Calculated properties

## two-atom system of uncharged Zr and Cs in free space, classical trajectories on the repulsive branch of the lowest potential curve found, Zr impinging on stationary Cs, laboratory impact energy
scalar-relativistic r²SCAN results
remark: not checked against measurements
nuclear stopping power per unit atomic number density at 169 eV: 483 eV Å²
nuclear stopping power per unit atomic number density at 506 eV: 889 eV Å²
nuclear stopping power per unit atomic number density at 1686 eV: 1580 eV Å²
nuclear stopping power per unit atomic number density at 5059 eV: 2530 eV Å²

## amorphous InGaZnO4, Zn atom (with a share of the trapped electrons; neighbours O at 1.96, 1.99 and 2.11 Å; nearest metal Ga at 2.46 Å; 3.58 Å from the defect) at interstitial H (charge -1; as a hydroxyl; nearest metals In at 2.6 Å, Zn at 2.6 Å, Ga at 2.7 Å, In at 2.7 Å and In at 2.7 Å)
LAK on r²SCAN geometries results
remark: such values missed their lab check; a learned potential made the glass; metals trap two of the electrons, and in HSE06 such forms are almost never as stable as charge +1
⁶⁷Zn quadrupolar coupling constant C_Q: 18.2 MHz
EFG asymmetry parameter η: 0.18

## antiferrodistortive strontium titanate, H_i-Va_Sr associate, charge 0, spin 1/2, about C1 symmetry, nucleus: Sr with 12 O at 2.56 to 2.93 Å, 2.93 Å from the atom with the most spin
PBEsol on HSE06 geometries results
remark: this charge is never the stable one; some of the distortion may be the host's own
nuclear quadrupole coupling constant of ⁸⁷Sr: 14.3 MHz
N↑ − N↓ in the atom's Voronoi cell: -0.001 electrons

## beta-silicon nitride, Mg_Si, charge 0, spin 1, about Cs symmetry, nucleus: Si with 4 N at 1.65 to 1.77 Å, 3.56 Å from the atom with the most spin, mean of 2 alike
PBEsol on HSE06 geometries results
N↑ − N↓ in the atom's Voronoi cell: 0.002 electrons

## an interstitial O2 molecule in amorphous In-Ga-Zn oxide (In:Ga:Zn = 4:2:3), at a site beside a void where it rests at charge 0 as a triplet O2 molecule, with O bonded to Zn at 2.35 Å, and O bonded to Zn at 2.41 Å, Fermi level at the conduction band minimum, against O2 gas
r2SCAN results
remark: a learned potential made the glass; not checked against measurements, and a related check on crystals missed; without dispersion; one site in one model
ΔE_f (charge 0): 0.98 eV
ΔE_f (charge -1): 0.79 eV

## gaseous MoCl(OH), name: chloro(hydroxo)molybdenum
ωB97M-V//ωB97X-D3(BJ) results
Mo 4d character of the excess-electron orbital in the relaxed anion: 74 %
O 2p character of the excess-electron orbital in the relaxed anion: 14 %
Cl 3p character of the excess-electron orbital in the relaxed anion: 8 %
rms radius of the anion orbital holding the extra electron after geometry relaxation: 1.5 angstrom

## H atom transfer from adsorbed CH3 to the Al-terminated θ-CuAl2(001) surface, leaving CH2*
rev-vdW-DF2 results
remark: not checked against measurements
ΔE of reaction with adsorbates at infinite separation: -0.02 eV

## fragmentation of an isolated SiH2(AsH3) molecule into SiH2⁻ and AsH3 upon electron attachment
B2GP-PLYP-D3(BJ)//ωB97X-D3(BJ) results
remark: not checked against measurements
thermochemical threshold at 0 K: -0.20 eV

## gaseous TaCl3(NEtMe), name: trichloro(ethylmethylamido)tantalum
ωB97M-V//ωB97X-D3(BJ) results
remark: a ground state's spin is unsure; spin-contaminated
Ta 5d character of the excess-electron orbital in the relaxed anion: 73 %
Ta 6s character of the excess-electron orbital in the relaxed anion: 17 %
Cl 3p character of the excess-electron orbital in the relaxed anion: 5 %
rms radius of the anion orbital holding the extra electron after geometry relaxation: 1.7 angstrom

## pristine Cu(111), reaction HfCp(NMe2)3 → C11H22HfN3* + H* (by C-H scission; HfCp(NMe2)3 = (cyclopentadienyl)tris(dimethylamido)hafnium) at a full inhibitor layer of butylphosphonic acid (bound by BuPO3H2 → PC4H10O3* + ½ H2; 5.4 per nm²), 1.48 nm² supercell, gas pressure 10 Pa
transition-state theory on r²SCAN+rVV10 results
remark: not checked against measurements; a surface atom is drawn up, over an unknown barrier; from a constrained structure, not a true saddle; the inhibitors move aside, over an unknown barrier; with estimated vibrations
log10(ν / s⁻¹) of the reaction out of the adsorbed state at 250 °C: 12.7
log k (base 10, k in s⁻¹) for the surface reaction from the adsorbed state at 250 °C: -26.9

## Si(100)-(2×1):H with one H on each dimer atom, etch step (*Ge)(*Si)(*SiH)SiF + HF(g) + H2O(g) → (*Ge)(*SiH)SiF2 + *SiH + H2O(g) (HF breaking the Si-Si back bond, with H2O as the proton's relay; Ge in place of one of the site's Si neighbours), lateral cell area of 1.18 nm²
HSE06-D3(BJ)//r²SCAN+rVV10 results
remark: r2SCAN+rVV10 missed its lab check on barriers; a higher saddle may lie on the way; the saddle covers only a later part of the step
barrier height measured from the adsorbed state: 1.29 eV
relative energy of the transition state, with the separated reactants as zero: 0.51 eV

## reaction Ru(C2H5)Cp(CO)2* → Ru(cyclo[CCHCHCHCH])(C2H5)(CO)2* + H* on Ru(0001) precovered with 7.5 H per nm², simulation cell of 1.59 nm² in the surface plane
optB88-vdW//rev-vdW-DF2 results
remark: the same calculation in rev-vdW-DF2 missed its lab check on clean surfaces' barriers
activation energy from the adsorbed reactant: 0.31 eV
transition-state level on the energy profile, with the gas-phase reactant as zero: -2.14 eV
transition-state energy relative to that on the clean surface, both referenced to the gas phase: 0.21 eV

## h-boron nitride (#194), Cl_i
r²SCAN+rVV10 with HSE06 band edges results
remark: a lower state may be missing
ZPL of the conduction-band-to-defect transition (initial charge state 0): 3.58 eV
d_FC (electron capture, initial charge state 0): 0.91 eV
mean phonon energy of the q → q − 1 electron-capture transition with q = 0: 94 meV
lower bound on the Huang–Rhys factor S for electron capture in charge state 0: 9.6
classical electron capture barrier for charge state 0: 1.98 eV
free-to-bound emission linewidth at 300 K (electron capture in charge state 0): 0.71 eV

## non-crystalline In–Ga–Zn oxide with [In]:[Ga]:[Zn] = 2:1:1, O atom (bonded to 2 Ga and 1 Zn; to 2 In, 1 Ga and 1 Zn without the defect; 3.60 Å from the defect) at an O vacancy holding one H (charge -1; as H on metal; the missing O was bonded to 2 In and 1 Ga; nearest metals In at 1.9 Å, Ga at 2.1 Å, In at 2.3 Å, Zn at 2.7 Å and Zn at 3.2 Å)
r2SCAN results
remark: such values missed their lab check; a learned potential made the glass; it may ionize in a larger cell; metals trap two of the electrons, and in HSE06 such forms are almost never as stable as charge +1; the sign means little, as η is near 1
¹⁷O quadrupole coupling C_Q (eQV_zz/h): 3.76 MHz
EFG asymmetry parameter η: 0.91

## SiO2 (amorphous, Si:OH = 6:1, model formula Si36O75H6), reaction Si-OH + H2O → Si-OH + H2O of one molecule with one Si-OH bond, for cleavage of one typical Si–O bond of length 1.6 Å, Si center bound to 4 O, departing O bound to 1 H and 1 Si, Si–O–H angle 126°
PBE0-D3(BJ) on r²SCAN+rVV10 geometries results
remark: barely checked against measurements; the glass is a bond-switching model; other bonds change too; probably about 0.2 eV too low, to judge by coupled cluster on molecules; includes the molecule's move from another atom, where it may react more easily
E_act with respect to the molecule's most favorable state next to the bond: 0.84 eV

## reaction Sc(acac)3* → Sc(acac)2* + acac* on Sc/Si-terminated ScSi(010) (axes c < a < b), acac: acetylacetonate
r²SCAN+rVV10//rev-vdW-DF2 results
remark: the same calculation in rev-vdW-DF2 missed its lab check; the program warned about an electronic state
activation energy from the adsorbed reactant: 1.04 eV
transition-state level on the energy profile, with the gas-phase reactant as zero: -4.57 eV

## IrSi (Pnma), randomly placed Si vacancies, 12.0 per 100 lattice sites, or 24% of the Si sites
PBEsol results
remark: a cell changed shape, which a film might not allow
typical nearest-neighbor distance d(Si–Si): 2.65 angstrom
typical interatomic distance from silicon to the closest iridium atom: 2.37 angstrom
typical nearest-neighbor distance d(Ir–Ir): 2.80 angstrom

## cobalt disilicide (#225), Sn_Co
PBEsol results
remark: not checked against measurements
formation energy above that of the most favorable Sn site, at the Co-rich extreme where the formation energy of a native defect falls to zero: 1.70 eV
formation energy above that of the most favorable Sn site, at the Si-rich extreme where the formation energy of a native defect falls to zero: 0.42 eV
formation energy relative to the most stable Sn site, at the midpoint of the chemical potential range: 1.06 eV

## the gas-phase ion-pair formation e⁻ + ZnO → Zn⁺ + O⁻ + e⁻
CCSD(T)//ωB97X-D3(BJ) results
remark: not checked against measurements; the neutral has a lower form
thermochemical threshold at 0 K: 9.05 eV

## cubic zinc selenide, Sn_Zn
DD-RSH-CAM results
most positive stable charge state: 2 e
minimum stable charge q_min: 0.00 e

## substitutional N at the O site in a-InGaZnO with In:Ga:Zn = 10:1:1, O site with Zn–O = 1.97 Å, In–O = 2.13, 2.21 Å and Ga–O = 2.15 Å before defect formation
DD-PBE0 results
remark: a learned potential made the glass; not checked against measurements, and a related check on crystals missed; one site in one model
reaction energy for filling the oxygen vacancy with ½N2 (charge state +2 → -1, Fermi level at the CBM, negative if favorable): 1.26 eV

## non-crystalline In–Ga–Zn oxide with [In]:[Ga]:[Zn] = 3:1:2, O atom (bonded to 4 In at 2.02 to 2.39 Å), pristine, quenched model 3
r²SCAN with semicore states results
remark: such values missed their lab check; a learned potential made the glass
¹⁷O quadrupole coupling C_Q (eQV_zz/h): 1.94 MHz

## β-silicon carbide, H_i-Va_Si associate, 3C polytype, -1 charge state, S = 1, approximately C_3v symmetry
DD-PBE0 on HSE06 geometries results
remark: such values missed their lab check; not corrected for spin contamination
D_SS: 1823 MHz
magnitude of the spin-spin contribution to the fine-structure parameter E: 0.00 MHz

## amorphous SiO2 with 4.1 OH/nm², band of the O-H stretch of OH bonded to Si (2 modes per cell) at the reacting site before the step O-H* + Hf(NEtMe)4 → O-Hf(NEtMe)3* + HNEtMe, lateral cell size 1.5 nm²
rev-vdW-DF2 results
remark: such values missed their lab check in r2SCAN+rVV10; one small patch, and a learned potential made the glass
intensity-weighted centroid of the harmonic frequencies: 3716 cm⁻¹